DFT results

We ran LDA on AlB3PNAs2 in Cm (remark: doubtful: it includes the strain energy of another functional's geometry) and found that its mixing energy relative to AlB3P2As2 and AlB3N2As2 in the Cmm2 structure is 90.11 meV atom⁻¹.